Cr(CO)$_{6}$ on the Ru(0001) surface covered by one monolayer of H occupying fcc threefold hollows, coverage 0.99 × 10¹⁴ cm⁻², molecular state; r²SCAN+rVV10; substrate deformation energy E$_{def}$,sub 0.00 eV; E(adsorbate in adsorbed geometry) − E(relaxed free adsorbate) 0.01 eV; interaction energy of adsorbate and substrate frozen in their adsorbed geometries -0.46 eV; nonlocal dispersion contribution to the adsorption energy -0.40 eV
β-Si$_{3}$N$_{4}$ (P6$_{3}$/m), gallium on the silicon site ($\mathrm{Ga_{Si}}$), charge 0, spin 1/2, about Cs symmetry, nucleus: Si with 4 N at 1.73 to 1.74 Å, 3.35 Å from the atom with the most spin, mean of 4 alike; r²SCAN on HSE06 geometries (remark: the isotropic part lacks core polarization); isotropic hyperfine constant a(²⁹Si) 5.13 MHz; anisotropic part b of the silicon-29 hyperfine interaction (where A∥ = a + 2b) -0.48 MHz
SiCl$_{2}$I(ads) → SiCl$_{2}$(ads) + I(ads) on Si-terminated C54-phase TiSi$_{2}$(111); RPBE//rev-vdW-DF2; activation energy from the adsorbed reactant 0.04 eV
fluorinated β-Ga2O3(010), with 11.6 F per nm², reaction Ga(tfac)2* + F* → Ga vacancy + GaF(tfac)2(g) (tfac = trifluoroacetylacetonate) at a top Ga atom (originally bonded to 3 F and 2 O), 1.37 nm² cell; r²SCAN+rVV10 (remark: not checked against measurements; a state may be metastable; the surface is metastable, as it has a lower form); ΔE$_{des}$ of the etch product 4.59 eV
bare TiN(100), reaction MoO2Cl2 → MoO2Cl* + Cl* at a full inhibitor layer of butylphosphonic acid (bound by BuPO3H2 → PC4H10O3* + ½ H2; 5.6 per nm²), less one molecule per cell,, 1.78 nm² cell, gas at 10 Pa; transition-state theory on r²SCAN+rVV10 (remark: not checked against measurements; the adsorbed precursor is ionized, so this holds only at about one per cell; the product can fall back, so it assumes a further step that takes 1 s; with estimated vibrations); log10 of the net turnover frequency in s⁻¹ at 250 °C, neglecting competing reactions -11.9; log10 of the net turnover frequency in s⁻¹ at 400 °C, neglecting competing reactions -12.4; log10 of the net turnover frequency in s⁻¹ at 550 °C, neglecting competing reactions -12.7
the gas-phase dissociative ionization e⁻ + NbO2F → NbO2 + F⁺ + 2 e⁻; ωB97M-V//ωB97X-D3(BJ) (remark: not checked against measurements); thermochemical onset at 0 K 23.59 eV
vacancy-compensated Gd-doped Pca2₁ ZrO$_{2}$, Gd on 6.25% of cation sites and vacancies on 1.56% of O sites, (001) layer strained biaxially by +2%, random alloy modelled by a single Zr$_{30}$Gd$_{2}$O$_{63}$ SQS, no domain walls, long axis as 1 and polarization direction as 3, fluorite taken as the nonpolar reference; DFT-r2SCAN (remark: not checked against measurements); d$_{33}$,eff of a clamped film along the film normal -5.08 pm/V
single gas-phase pair of neutral Ag and Pb atoms, lowest-energy electronic solution found, head-on encounter, energy as E$_{CM}$; scalar-relativistic LDA (remark: not checked against measurements; lacks spin-orbit coupling, which matters here); distance of closest approach at 1 eV 2.013 angstrom; distance of closest approach at 3 eV 1.923 angstrom; distance of closest approach at 10 eV 1.751 angstrom; distance of closest approach at 30 eV 1.538 angstrom; distance of closest approach at 100 eV 1.271 angstrom